Simulation summary

F-43m GaP(110) on R-3m Th3N4(01-15), fit 3 | r2SCAN+rVV10 | work of separation: 1.34 J/m² | shortest distance across: 1.91 Å | interface dipole: 1.23 eV